Calculated properties

Calculations on Sc2IrGa (Fm-3m) with r2SCAN yield a net magnetic moment of 0.00 μB per atom.

With rev-vdW-DF2, we obtain for Th2Rh2Hg (P4/mbm) a calculated band gap of 0.00 eV.

Calculations on Ca2SiS4 (Pnma) with r2SCAN yield a formation energy of -1.77 eV per atom.

Calculations on the (20-1) surface of Cu2TeS2 (C2/m) with r²SCAN+rVV10 (remark: perhaps lowered by a distortion) yield a surface energy of 0.18 J/m².

Calculations on Fe3Al13 (R3c) with r2SCAN yield a plasma energy in r2SCAN of 2.00 eV, a resistivity at 300 K of a square wire 8 nm wide in r2SCAN of 144.5 μΩ cm, a phonon-limited resistivity at 77 K by Ziman's formula in r2SCAN of 24.48 μΩ cm, a Drude lifetime of the electrons at 300 K in r2SCAN of 6.6 fs, a rise of the phonon-limited resistivity with temperature at 300 K in r2SCAN of 0.383 % per K and a ratio of the highest to the lowest resistivity by direction in r2SCAN of 2.18.

With r2SCAN, we obtain for trirutile magnesium antimonate a lattice thermal conductivity in its best direction at 300 K by the Boltzmann equation in r2SCAN of 33.09 W/(m K).

With r²SCAN, from the Fermi surface, we obtain for Ba4Nb3O10 (I4/mmm) a mean plasma frequency of 3.42 eV.

Calculations on CaZrAs2 (R-3m) with anisotropic Eliashberg theory in r²SCAN yield a superconducting temperature by anisotropic Eliashberg theory in r2SCAN, with any correction for spin-orbit coupling of 0.0 K.